First-principles data

According to DFT (PBEsol), InNi3RuSi7 (Cmc2_1) (far pair) has a d_min(In–In) of 4.720 Å.

At the MACE-MPA-0 (machine-learned potential) level, CoHf3In2Zr3 (P-62m) shows an atomic volume of 21.1 Å³/atom.

According to vdW-DF3-opt2, the (100) face of MgPb2SSe2 (Imm2) (8.1 Å film) (remark: doubtful: it includes the strain energy of another functional's geometry) has a surface formation energy of 0.55 J m⁻².

At the DFT (PBEsol) level, Ag3Co4Ni (Cmmm) shows a ΔHf of 0.41 eV atom⁻¹.

According to DFT (PBEsol), In_{Ir} in CoGe4Ir (P4/mmm) (1 in 4) has a D(E) averaged from about 0.4 eV below to about 0.4 eV above EF of 0.412 states/eV per atom.

At the hybrid DFT (HSE06) level, a neutral Sb vacancy in double perovskite Cs2NaSbCl6 (Fm-3m) (40-atom cell) shows a mean outward NN displacement Δr around the defect of 0.267 Å and a maximum displacement of a host atom from its unrelaxed position of 0.620 Å.

At the MS1 level, Co substituting for Pt in PtAl5 (I4/mcm) (1 in 4) shows an energy of substitution of 1.50 eV.

According to PBEsol+SOC, Sb_{Ru}^0 in HfRuSb (F-43m) (24-atom cell, from the pure elements) has an E_f of 0.79 eV.

At the hybrid DFT (HSE06) level, AsS3Sc4 (I4/mmm) shows a D(E) averaged from about 0.4 eV below to about 0.4 eV above EF of 0.394 states/eV per atom.

At the hybrid DFT (HSE06) level, V_{Al}^0 (next to 8 Al, 2 Mo and 2 W) in Al9MoTiW (Fmm2) (36-atom cell) shows a D(E) averaged from about 0.4 eV below to about 0.4 eV above EF of 0.175 states/eV per atom.

At the DFT (LDA) level, Pt3Yb (Pm-3m) shows a D(E) averaged from about 0.4 eV below to about 0.4 eV above EF of 0.736 states/eV per atom.

At the GLLB-SC level, C3GeSi (Cm) shows an average electron effective mass of 0.39 m0.

At the r²SCAN+rVV10 level, KLiPdCl6 (P312) shows a calculated width of the largest electronic gap close to EF of 1.728 eV and a calculated electronic gap between occupied and empty levels of 1.728 eV.

According to hybrid DFT (HSE06), Cl_{N} in Mn7N2Pd (P4/mmm) (1 in 8) has a highest spin moment of any atom of 4.158 μ_B.

At the hybrid DFT (HSE06) level, ZrTi3Fe2As3 (Amm2) (remark: doubtful) shows an atomic volume of 15.5 Å³/atom.

According to DFT (LDA), P_{Te} (site 2 of 2) in Ga2InSe2Te (P3m1) (1 in 8) (remark: doubtful: it includes the strain energy of another functional's geometry) has an energy of substitution of 0.85 eV.